Formula, Symmetry, Method, Result
ethylenediammonium tetrachlorocadmate, P2_1/c, r2SCAN+rVV10, energy above the convex hull 59 meV atom⁻¹; cohesive energy (E_coh) 3.54 eV/atom; density ρ 2.31 g/cm^3
MnAsSe, Pmn2_1, r2SCAN, avg. Bader vol. (Mn) 12.0 Å³; avg. Bader vol. (As) 23.8 Å³; avg. Bader vol. (Se) 25.7 Å³
gamma-sodium tetrahydroborate, -, r2SCAN, computed direct gap E_g^dir 7.06 eV
Y2Pt4GeSi3, P-4m2, r2SCAN, absorption cross section per unit volume of a small sphere in water from 400 to 700 nm 20 μm²/μm³; absorption cross section per unit volume of a small sphere in water from 700 to 1350 nm 7.3 μm²/μm³
ordered PtCd0.5Zn0.5, P4/mmm, r2SCAN, shortest Pt–Zn bond length 2.63 Å; shortest Pt–Cd bond length 2.88 Å
KLiPbCl4, P21/m, r2SCAN+rVV10 shifted to the HSE06 gap, long-wavelength index of refraction 1.84; electronic contribution to the dielectric constant 3.39; n(589 nm) 1.89; long-wavelength birefringence 0.068; birefringence Δn at 589 nm 0.072; Abbe number V_d 27
Mn3CoB4, Pm, r2SCAN, number of electrons in occupied 3d states per Mn atom 5.8; occupied Mn 3d band center relative to the Fermi level -2.78 eV; number of electrons in occupied 3d states per Co atom 7.8; occupied Co 3d band center relative to the Fermi level -2.57 eV; number of electrons in occupied 2p states per B atom 2.7; occupied B 2p band center relative to the Fermi level -5.50 eV
Ba2Zn4SnGe3, P-4m2, r2SCAN, Fermi-level DOS including spin-orbit effects 0.19 per eV per atom
C8H14ClN3O4S, P21, r2SCAN+rVV10, avg. Bader vol. (C) 7.6 Å³; avg. Bader vol. (H) 4.3 Å³; avg. Bader vol. (O) 16.6 Å³; avg. Bader vol. (N) 13.3 Å³; avg. Bader vol. (S) 26.5 Å³; avg. Bader vol. (Cl) 33.9 Å³
CaHf2N3, Immm, r2SCAN, ε_2 at 0.5 eV excluding the intraband (Drude) term 4.7; ε_2 at 0.75 eV excluding the intraband (Drude) term 6.4; ε_2 at 1 eV excluding the intraband (Drude) term 6.1; ε_2 at 1.25 eV excluding the intraband (Drude) term 6.0; ε_2 at 1.5 eV excluding the intraband (Drude) term 6.6; ε_2 at 2 eV excluding the intraband (Drude) term 4.2
HfZr2Ni4P4, Pm, r2SCAN, formation energy per atom -1.05 eV/atom
Ti4ZnC2Bi, P-6m2, r2SCAN, Ti 3d contribution to N(E_F) in states per eV per Ti atom 0.83; Zn 3d contribution to N(E_F) in states per eV per Zn atom 0.015; C 2p contribution to N(E_F) in states per eV per C atom 0.066; Bi 6s contribution to N(E_F) in states per eV per Bi atom 0.047; Bi 6p contribution to N(E_F) in states per eV per Bi atom 0.34